First-principles data

Crystal  Space group  Case  Method  Remark  Result  experiment
Li2SeO4  Cmcm  -  HSE06@PBE  -  theoretical band gap 5.6 eV  -
Pt2Si  I4/mmm  (100) surface, 9.8 Å film  GGA-PBEsol  -  work function 5.3 eV  Pt2Si (I4/mmm): work function = 5.6 eV (approximate mid-value of reported values)
3R-MoSe2  No. 160  freestanding sheet, 4 monolayers  PBE+D3(BJ)  -  hole mass (harmonic mean over directions) 0.891 m_e  -
zinc-blende InAs  F-43m  neutral As vacancy, 32-atom cell, In-rich  GGA-PBEsol  -  defect formation energy 2.2 eV  -
Ge3Si7C2  Cm  -  PET-OMat-S (machine-learned potential)  -  bulk modulus 97 GPa  -
rock-salt BaO  Fm-3m  -  GGA-PBE  doubtful: it includes the strain energy of another functional's geometry  energy of formation -2.5 eV/atom  formation enthalpy = -553.5 kJ/mol
GeSi7  No. 146  As_{Ge}, 1-in-4 replacement  WC  -  density of states within about 0.4 eV of the Fermi level 0.188 states/eV per atom  -
TaNbC2  No. 51  Pb_{Nb}, 1-in-8 replacement  GGA-PBEsol  -  density of states within about 0.4 eV of the Fermi level 0.406 states/eV per atom  -
Cu2ZrWO6  R-3  -  PET-OMAD-S (machine-learned potential)  -  bulk modulus 208 GPa  -
SnGeBi4Te8  No. 8  freestanding sheet, 1-layer  vdW-DF2  doubtful  ionization energy 5.3 eV  -
WMoS4  No. 187  Sb_{W}, 1-in-4 replacement  PBE+D3(BJ)  -  lattice constant a 3.235 Å; lattice constant c 11.95 Å; mean distance from the doped site to its 6 nearest neighbours 2.530 Å; change in volume per atom 4.045 %  -
Ir  -  V_{Ir}^{0}, 27-atom cell, μ_i = μ_i(pure element)  TPSS  doubtful: it includes the strain energy of another functional's geometry  defect formation energy 2.5 eV  Ir (Fm-3m): vacancy formation energy = 1.97 eV
Sc2GaAlO6  R3  -  GGA-PBE  -  energy of formation -2.9 eV/atom  -
In3AlN4  No. 156  Zn_{Al}, 1-in-4 replacement  HSE  -  theoretical widest gap near the Fermi level 1.096 eV; theoretical gap between filled and empty levels 0.000 eV  -
Ga2Al3As5  No. 8  (11-20) face, 6.0 Å slab  DFT-LDA  doubtful: it includes the strain energy of another functional's geometry  surface energy 0.9 J/m2  -
ZnCd3S2Se2  No. 42  -  GGA-PBE  -  volume 26 Å³/atom  -
LiGaS2  -  (11-20) film, about 8 Å thick (on the ordered crystal's own axes)  PBE0@PBE  -  electron affinity 3.2 eV  -
Ta2WCN2  Amm2  (010) surface, 18.4 Å film  GGA-PBEsol  -  work function 4.5 eV  -
RhPd2  No. 164  (0001) face, 6.7 Å slab  GGA-PBE  -  mean distance to the nearest neighbour 2.728 Å; distance between the film's outermost nuclei 4.425 Å; shortest distance between two atoms 2.728 Å  -
WP  -  (100) surface slab, thickness ≈ 8 Å  GGA-PBEsol  -  work function 5.0 eV  -
AlNO4  No. 82  (100) face, 4.6 Å slab  GGA-PBE  -  electron affinity 4.7 eV  -
Ti2CO  No. 166  (10-10) face, 3.5 Å slab  GGA-PBE  doubtful: it includes the strain energy of another functional's geometry  surface energy 2.5 J/m2  -
In2GaSb3  No. 44  (010) face, 13.5 Å slab  PET-OMAD-S (machine-learned potential)  -  surface energy 0.4 J/m2  -
CuNbO3  No. 12  (100) face, 10.2 Å slab  HSE  -  ionization energy 6.3 eV  -